ZrCu3S4 in No. 215, -1.5% (001) biaxial strain, out-of-plane dimension fixed
functional: r2SCAN meta-GGA
electronic density of states near the Fermi level (within about 0.2 eV): 0.986 states/eV per atom
strain energy per atom: 3.026 meV per atom
direction-averaged in-plane stress σip (positive for tension): -1.474 GPa

AlB2-type NbB2 in P6/mmm
functional: HSE12s
electronic density of states near the Fermi level (within about 0.2 eV): 0.286 states/eV per atom
mean carrier speed at the Fermi energy: 10.03 10⁵ m/s

SnReS2Se2 in No. 12
functional: mBEEF
electronic density of states near the Fermi level (within about 0.2 eV): 0.363 states/eV per atom
spin polarisation in the vicinity of the Fermi level: 42.02 %

Ni2Ru in No. 10, at the lattice parameters of Ni2Cu
functional: GGA-PBEsol
electronic density of states near the Fermi level (within about 0.2 eV): 1.471 states/eV per atom